Calculated properties

When the MgGeV2O8 (001) surface (P-4, no. 81) is calculated with DFT (r2SCAN) (remark: may be polar), the γ_surf is 1.94 J m⁻².
When the Cd9Zn2InPTe11 (11-20) surface (P3m1, no. 156) is calculated with DFT (r2SCAN), the γ_surf is 0.31 J m⁻².
We ran DFT (r2SCAN) on the (12-30) surface of Ta6MoN7 (P-6) and found that its γ_surf is 2.60 J m⁻².
We ran DFT (r2SCAN) on the (211) face of strontium aluminum chromium oxide Sr2AlCrO5 (Ima2, no. 46) and found that its γ_surf is 1.47 J m⁻².
We ran r²SCAN+U on the (010) face of calcium manganese tin oxide Ca2MnSnO6 (P2_1/c, no. 14) and found that its γ_surf is 1.45 J m⁻².
When the (101) surface of Ca2SnS4 (Pbam) is calculated with r²SCAN+rVV10, the γ_surf is 0.68 J m⁻².
When the (11-20) face of strontium lutetium gallium sulfide SrLuGa3S7 (P31c, no. 159) is calculated with r²SCAN+rVV10, the γ_surf is 0.62 J m⁻².
We ran DFT (r2SCAN) on the KNaCa2Re2O10 (001) surface (P4/nmm, no. 129) and found that its γ_surf is 0.12 J m⁻².
When the BaSr3Te2Se2 (01-15) surface (R-3m, no. 166) is calculated with DFT (r2SCAN), the γ_surf is 0.48 J m⁻².
When the (20-21) face of hafnium cobalt boride HfCo3B2 (P6/mmm, no. 191) (ISPIN = 1) is calculated with DFT (r2SCAN), the γ_surf is 2.99 J m⁻².
We ran DFT (r2SCAN) on the (0001) face of lanthanum titanium oxide La4Ti3O12 (R-3, no. 148) and found that its γ_surf is 0.92 J m⁻².
When the (110) surface of MgCdSn2As4 (I-4) is calculated with DFT (r2SCAN), the γ_surf is 0.62 J m⁻².
We ran DFT (r2SCAN) on the (111) face of yttrium bismuth oxide Y2BiO (P4/nmm, no. 129) and found that its γ_surf is 0.86 J m⁻².
We ran DFT (r2SCAN) on the (10-11) face of tantalum niobium nitride TaNbN2 (P6_3mc, no. 186) and found that its γ_surf is 2.73 J m⁻².
When the (321) face of NiZn4 intermetallic (Im-3m, no. 229) (ISPIN = 1) is calculated with DFT (r2SCAN), the γ_surf is 1.11 J m⁻².
When the (02-21) surface of Sc2Zr5O13 (R3) is calculated with DFT (r2SCAN), the γ_surf is 1.38 J m⁻².
When the CrTe7O16 (1-11) surface (P1, no. 1) is calculated with DFT (r2SCAN), the γ_surf is 0.54 J m⁻².
We ran DFT (r2SCAN) on the (111) face of lanthanum ruthenium vanadium oxide La2RuVO6 (P2_1/c, no. 14) and found that its γ_surf is 1.52 J m⁻².
We ran DFT (r2SCAN) on the ScTi2GeN2 (10-11) surface (P6_3mc, no. 186) and found that its γ_surf is 1.63 J m⁻².
We ran DFT (r2SCAN) on the (100) face of PtAg3 intermetallic (Pm-3m, no. 221) and found that its γ_surf is 1.28 J m⁻².
We ran DFT (r2SCAN) on the (100) face of ruthenium tantalum oxide RuTa2O6 (P4_2/mnm, no. 136) and found that its γ_surf is 1.64 J m⁻².
When the (10-10) face of Nb3IrAl2 intermetallic (P6/mmm, no. 191) is calculated with DFT (r2SCAN), the γ_surf is 2.27 J m⁻².
We ran DFT (r2SCAN) on the (011) face of tungsten molybdenum carbide WMoC (Pca2_1, no. 29) and found that its γ_surf is 2.92 J m⁻².
We ran DFT (r2SCAN) on the samarium orthoaluminate (100) surface (Pnma, no. 62) and found that its γ_surf is 1.81 J m⁻².
We ran DFT (r2SCAN) on the (001) surface of Ba2Sr2Hf3Nb4O15 (P4/mbm) and found that its γ_surf is 1.07 J m⁻².
When the (010) face of yttrium bismuth oxide YBiO4 (P2/c, no. 13) is calculated with DFT (r2SCAN), the γ_surf is 1.03 J m⁻².
We ran DFT (r2SCAN) on the (102) surface of LiBaCuTe2 (Fddd) and found that its γ_surf is 0.34 J m⁻².
When the (110) face of magnesium manganese tantalum oxide MgMnTa4O12 (Cmmm, no. 65) is calculated with DFT (r2SCAN), the γ_surf is 1.23 J m⁻².
We ran r²SCAN+rVV10 on the (100) face of silver rhenium telluride AgReTe4 (P2_1/c, no. 14) and found that its γ_surf is 0.65 J m⁻².
We ran DFT (r2SCAN) on the (201) face of silver copper oxide AgCu3O4 (Pmmm, no. 47) and found that its γ_surf is 0.56 J m⁻².
We ran r²SCAN+rVV10 on the (11-23) surface of W2As3TeSe3 (P312) (remark: perhaps lowered by a distortion) and found that its γ_surf is 0.70 J m⁻².
We ran r²SCAN+rVV10 on the (103) face of cadmium zinc telluride Cd3ZnTe4 (I-42m, no. 121) and found that its γ_surf is 0.52 J m⁻².